{"compound": "cubic C", "space_group": "Fd-3m, #227", "system": "Ge_{C}, neutral, defect concentration 1 × 10²⁰ cm⁻³", "method": "r²SCAN + T-matrix and Boltzmann transport", "remark": "this method missed its lab check", "average rate of phonon scattering by defects at 4 THz [ns⁻¹]": 1.7, "average rate of phonon scattering by defects at 6 THz [ns⁻¹]": 18, "average rate of phonon scattering by defects at 8 THz [ns⁻¹]": 320, "average rate of phonon scattering by defects at 12 THz [ns⁻¹]": 120, "average rate of phonon scattering by defects at 16 THz [ns⁻¹]": 93, "average rate of phonon scattering by defects at 24 THz [ns⁻¹]": 94}
{"compound": "3C-SiC", "space_group": "F-43m, #216", "system": "Li_{i}, 1E20 defects/cc, defect charge +1, free-carrier scattering off", "method": "HSE06 (partly with r²SCAN force constants) + T-matrix and Boltzmann transport", "remark": "the same calculation in r2SCAN missed its lab check on dopants that give free carriers; the defect's scattering is probably a little low", "average rate of phonon scattering by defects at 2 THz [ns⁻¹]": 0.038, "average rate of phonon scattering by defects at 3 THz [ns⁻¹]": 0.21, "average rate of phonon scattering by defects at 4 THz [ns⁻¹]": 0.73, "average rate of phonon scattering by defects at 6 THz [ns⁻¹]": 3.9, "average rate of phonon scattering by defects at 8 THz [ns⁻¹]": 19, "average rate of phonon scattering by defects at 12 THz [ns⁻¹]": 64}
{"compound": "cubic InP", "space_group": "F-43m, #216", "system": "B_{In}, neutral, defect concentration 1 × 10²⁰ cm⁻³", "method": "PBEsol (partly with r²SCAN force constants) + T-matrix and Boltzmann transport", "remark": "the same calculation in r2SCAN missed its lab check", "average rate of phonon scattering by defects at 0.5 THz [ns⁻¹]": 0.10, "average rate of phonon scattering by defects at 1 THz [ns⁻¹]": 2.4, "average rate of phonon scattering by defects at 1.5 THz [ns⁻¹]": 20, "average rate of phonon scattering by defects at 2 THz [ns⁻¹]": 64, "average rate of phonon scattering by defects at 3 THz [ns⁻¹]": 230}
{"compound": "β-Ga2O3", "system": "oxygen vacancies, threefold-coordinated O site with two tetrahedral Ga neighbors, neutral charge state, defect concentration 1 × 10²⁰ cm⁻³", "method": "PBEsol (partly with r²SCAN force constants) + T-matrix and Boltzmann transport", "remark": "the same calculation in r2SCAN missed its lab check; the longest shear waves are probably too slow; a lower structure may have been missed; this charge state may not be the stable one", "average rate of phonon scattering by defects at 1 THz [ns⁻¹]": 0.18}
{"compound": "rhombohedral ZnInGaO4", "space_group": "R3m, #160", "system": "Pt_{Zn}, ordered approximant, q = +2 defect with 2 unpaired e⁻, 1E20 defects/cc, free-carrier scattering not included", "method": "PBEsol (partly with r²SCAN force constants) + T-matrix and Boltzmann transport", "remark": "the same calculation in r2SCAN missed its lab check on dopants that give free carriers; the defect's scattering is probably a little low; leaves out scattering by the defect's spin or reorientation; the real, disordered material conducts heat much less well", "average rate of phonon scattering by defects at 0.5 THz [ns⁻¹]": 0.28, "average rate of phonon scattering by defects at 1 THz [ns⁻¹]": 19, "average rate of phonon scattering by defects at 1.5 THz [ns⁻¹]": 180, "average rate of phonon scattering by defects at 2 THz [ns⁻¹]": 38, "average rate of phonon scattering by defects at 3 THz [ns⁻¹]": 64, "average rate of phonon scattering by defects at 4 THz [ns⁻¹]": 70}
{"compound": "zincite (ZnO)", "system": "oxygen vacancies, 1E20 defects/cc, defect charge +2, free-carrier scattering off", "method": "PBEsol (partly with r²SCAN force constants) + T-matrix and Boltzmann transport", "remark": "the same calculation in r2SCAN missed its lab check on dopants that give free carriers; the defect's scattering is probably a little low; a lower structure may have been missed; this charge state may not be the stable one", "average rate of phonon scattering by defects at 1.5 THz [ns⁻¹]": 11, "average rate of phonon scattering by defects at 2 THz [ns⁻¹]": 66, "average rate of phonon scattering by defects at 3 THz [ns⁻¹]": 85, "average rate of phonon scattering by defects at 4 THz [ns⁻¹]": 65}
{"compound": "bixbyite In2O3", "system": "Zr_{In}, C2 site of the In sublattice, net charge +1, 1x10^20 defects per cm^3, ignoring scattering by free electrons and holes", "method": "HSE06 (partly with r²SCAN force constants) + T-matrix and Boltzmann transport", "remark": "the same calculation in r2SCAN missed its lab check on dopants that give free carriers; the defect's scattering is probably a little low", "average rate of phonon scattering by defects at 0.5 THz [ns⁻¹]": 0.0032, "average rate of phonon scattering by defects at 1 THz [ns⁻¹]": 0.056, "average rate of phonon scattering by defects at 1.5 THz [ns⁻¹]": 0.31, "average rate of phonon scattering by defects at 2 THz [ns⁻¹]": 1.1, "average rate of phonon scattering by defects at 3 THz [ns⁻¹]": 11, "average rate of phonon scattering by defects at 4 THz [ns⁻¹]": 17}
{"compound": "cubic BAs", "system": "Li_{i}, 1E20 defects/cc, defect charge +1, free-carrier scattering off", "method": "PBEsol (partly with r²SCAN force constants) + T-matrix and Boltzmann transport", "remark": "the same calculation in r2SCAN missed its lab check on dopants that give free carriers", "average rate of phonon scattering by defects at 1.5 THz [ns⁻¹]": 0.037, "average rate of phonon scattering by defects at 2 THz [ns⁻¹]": 0.13, "average rate of phonon scattering by defects at 3 THz [ns⁻¹]": 0.92, "average rate of phonon scattering by defects at 4 THz [ns⁻¹]": 8.1, "average rate of phonon scattering by defects at 6 THz [ns⁻¹]": 35, "average rate of phonon scattering by defects at 8 THz [ns⁻¹]": 40}
{"compound": "zinc-blende Ge0.5Si0.5", "space_group": "F-43m, #216", "system": "vanadium dopant on a germanium site, ordered approximant, q = -1 defect with 2 unpaired e⁻, 1E20 defects/cc, free-carrier scattering not included", "method": "HSE06 (partly with r²SCAN force constants) + T-matrix and Boltzmann transport", "remark": "the same calculation in r2SCAN missed its lab check on dopants that give free carriers; leaves out scattering by the defect's spin or reorientation; from a small supercell, whose images affect the defect strongly; the real, disordered material conducts heat much less well", "average rate of phonon scattering by defects at 0.5 THz [ns⁻¹]": 0.034, "average rate of phonon scattering by defects at 1 THz [ns⁻¹]": 0.59, "average rate of phonon scattering by defects at 1.5 THz [ns⁻¹]": 3.5, "average rate of phonon scattering by defects at 2 THz [ns⁻¹]": 17, "average rate of phonon scattering by defects at 3 THz [ns⁻¹]": 110, "average rate of phonon scattering by defects at 4 THz [ns⁻¹]": 55}
{"compound": "monoclinic ZrO2", "system": "Zn_{Zr}, 1E20 defects/cc, defect charge -2, free-carrier scattering off", "method": "HSE06 (partly with r²SCAN force constants) + T-matrix and Boltzmann transport", "remark": "the same calculation in r2SCAN missed its lab check on dopants that give free carriers; the defect's scattering is probably a little low; the host's anharmonic force constants fit less well than usual", "average rate of phonon scattering by defects at 1.5 THz [ns⁻¹]": 5.6, "average rate of phonon scattering by defects at 2 THz [ns⁻¹]": 23, "average rate of phonon scattering by defects at 3 THz [ns⁻¹]": 150, "average rate of phonon scattering by defects at 4 THz [ns⁻¹]": 130, "average rate of phonon scattering by defects at 6 THz [ns⁻¹]": 120, "average rate of phonon scattering by defects at 8 THz [ns⁻¹]": 130}
{"compound": "diamond cubic Si", "system": "C_{i}, neutral, defect concentration 1 × 10²⁰ cm⁻³", "method": "r²SCAN + T-matrix and Boltzmann transport", "remark": "this method missed its lab check; rough, as its electronic state depends on the k-points; rough, as an atom is too loosely held to be harmonic", "average rate of phonon scattering by defects at 1 THz [ns⁻¹]": 0.56, "average rate of phonon scattering by defects at 1.5 THz [ns⁻¹]": 3.8, "average rate of phonon scattering by defects at 2 THz [ns⁻¹]": 21, "average rate of phonon scattering by defects at 3 THz [ns⁻¹]": 290, "average rate of phonon scattering by defects at 4 THz [ns⁻¹]": 140, "average rate of phonon scattering by defects at 6 THz [ns⁻¹]": 110}
{"compound": "zinc-blende GaSb", "system": "Si_{Ga}, 1E20 defects/cc, defect charge +1, free-carrier scattering off", "method": "r²SCAN + T-matrix and Boltzmann transport", "remark": "this method missed its lab check on dopants that give free carriers; the defect's scattering is probably a little low", "average rate of phonon scattering by defects at 0.5 THz [ns⁻¹]": 0.010, "average rate of phonon scattering by defects at 1 THz [ns⁻¹]": 0.22, "average rate of phonon scattering by defects at 1.5 THz [ns⁻¹]": 5.4, "average rate of phonon scattering by defects at 2 THz [ns⁻¹]": 28, "average rate of phonon scattering by defects at 3 THz [ns⁻¹]": 0.53}
{"compound": "alpha-Al2O3", "space_group": "R-3c", "system": "Si on O's site, charge +4, Si relaxed off the site, like an interstitial beside a vacancy, no free-carrier scattering, 1e20 defects/cm³", "method": "r²SCAN + T-matrix and Boltzmann transport", "remark": "this method missed its lab check on dopants that give free carriers; the defect's scattering is probably a little low", "average rate of phonon scattering by defects at 2 THz [ns⁻¹]": 3.6, "average rate of phonon scattering by defects at 3 THz [ns⁻¹]": 24, "average rate of phonon scattering by defects at 4 THz [ns⁻¹]": 250, "average rate of phonon scattering by defects at 6 THz [ns⁻¹]": 330, "average rate of phonon scattering by defects at 8 THz [ns⁻¹]": 300, "average rate of phonon scattering by defects at 12 THz [ns⁻¹]": 280}
{"compound": "zinc-blende GaP", "system": "O_{i}, neutral, defect concentration 1 × 10²⁰ cm⁻³", "method": "HSE06 (partly with r²SCAN force constants) + T-matrix and Boltzmann transport", "remark": "the same calculation in r2SCAN missed its lab check; rough, as an atom is too loosely held to be harmonic", "average rate of phonon scattering by defects at 0.5 THz [ns⁻¹]": 0.0029, "average rate of phonon scattering by defects at 1 THz [ns⁻¹]": 0.12, "average rate of phonon scattering by defects at 1.5 THz [ns⁻¹]": 32, "average rate of phonon scattering by defects at 2 THz [ns⁻¹]": 7.3, "average rate of phonon scattering by defects at 3 THz [ns⁻¹]": 44}
{"compound": "Ge-I", "system": "Si_{Ge}, neutral, defect concentration 1 × 10²⁰ cm⁻³", "method": "PBEsol (partly with r²SCAN force constants) + T-matrix and Boltzmann transport", "remark": "the same calculation in r2SCAN missed its lab check; the host's gap nearly or wholly closes in this functional", "average rate of phonon scattering by defects at 0.5 THz [ns⁻¹]": 0.0055, "average rate of phonon scattering by defects at 1 THz [ns⁻¹]": 0.098, "average rate of phonon scattering by defects at 1.5 THz [ns⁻¹]": 0.78, "average rate of phonon scattering by defects at 2 THz [ns⁻¹]": 5.9, "average rate of phonon scattering by defects at 3 THz [ns⁻¹]": 31, "average rate of phonon scattering by defects at 4 THz [ns⁻¹]": 5.0}
{"compound": "BN", "space_group": "F-43m", "system": "Si on B's site, charge +1, no free-carrier scattering, 1e20 defects/cm³", "method": "HSE06 (partly with r²SCAN force constants) + T-matrix and Boltzmann transport", "remark": "the same calculation in r2SCAN missed its lab check on dopants that give free carriers; the defect's scattering is probably a little low", "average rate of phonon scattering by defects at 3 THz [ns⁻¹]": 0.060, "average rate of phonon scattering by defects at 4 THz [ns⁻¹]": 0.20, "average rate of phonon scattering by defects at 6 THz [ns⁻¹]": 1.3, "average rate of phonon scattering by defects at 8 THz [ns⁻¹]": 6.4, "average rate of phonon scattering by defects at 12 THz [ns⁻¹]": 140, "average rate of phonon scattering by defects at 16 THz [ns⁻¹]": 96}
{"compound": "B3 AlAs", "system": "F_{As}, 1×10²⁰ cm⁻³ neutral defects, fluorine relaxed off-site into a vacancy–interstitial-like configuration", "method": "PBEsol (partly with r²SCAN force constants) + T-matrix and Boltzmann transport", "remark": "the same calculation in r2SCAN missed its lab check", "average rate of phonon scattering by defects at 0.5 THz [ns⁻¹]": 0.082, "average rate of phonon scattering by defects at 1 THz [ns⁻¹]": 1.7, "average rate of phonon scattering by defects at 1.5 THz [ns⁻¹]": 18, "average rate of phonon scattering by defects at 2 THz [ns⁻¹]": 66, "average rate of phonon scattering by defects at 3 THz [ns⁻¹]": 97, "average rate of phonon scattering by defects at 4 THz [ns⁻¹]": 91}
{"compound": "cubic MgO", "space_group": "Fm-3m, #225", "system": "Li_{i}, 1E20 defects/cc, defect charge +1, free-carrier scattering off", "method": "HSE06 (partly with r²SCAN force constants) + T-matrix and Boltzmann transport", "remark": "the same calculation in r2SCAN missed its lab check on dopants that give free carriers; the defect's scattering is probably a little low", "average rate of phonon scattering by defects at 2 THz [ns⁻¹]": 3.6, "average rate of phonon scattering by defects at 3 THz [ns⁻¹]": 21, "average rate of phonon scattering by defects at 4 THz [ns⁻¹]": 62, "average rate of phonon scattering by defects at 6 THz [ns⁻¹]": 120, "average rate of phonon scattering by defects at 8 THz [ns⁻¹]": 140, "average rate of phonon scattering by defects at 12 THz [ns⁻¹]": 190}
{"compound": "zinc-blende GaAs", "system": "Y_{Ga}, neutral, defect concentration 1 × 10²⁰ cm⁻³", "method": "HSE06 (partly with r²SCAN force constants) + T-matrix and Boltzmann transport", "remark": "the same calculation in r2SCAN missed its lab check; from a small supercell, whose images affect the defect strongly", "average rate of phonon scattering by defects at 0.5 THz [ns⁻¹]": 0.15, "average rate of phonon scattering by defects at 1 THz [ns⁻¹]": 4.2, "average rate of phonon scattering by defects at 1.5 THz [ns⁻¹]": 200, "average rate of phonon scattering by defects at 2 THz [ns⁻¹]": 100, "average rate of phonon scattering by defects at 3 THz [ns⁻¹]": 50, "average rate of phonon scattering by defects at 4 THz [ns⁻¹]": 4.1}
{"compound": "zinc-blende InAs", "space_group": "F-43m", "system": "interstitial Li, charge +1, no free-carrier scattering, 1e20 defects/cm³", "method": "PBEsol (partly with r²SCAN force constants) + T-matrix and Boltzmann transport", "remark": "the same calculation in r2SCAN missed its lab check on dopants that give free carriers; the defect's scattering is probably a little low; the host's gap nearly or wholly closes in this functional", "average rate of phonon scattering by defects at 0.5 THz [ns⁻¹]": 0.030, "average rate of phonon scattering by defects at 1 THz [ns⁻¹]": 1.4, "average rate of phonon scattering by defects at 1.5 THz [ns⁻¹]": 33, "average rate of phonon scattering by defects at 2 THz [ns⁻¹]": 41}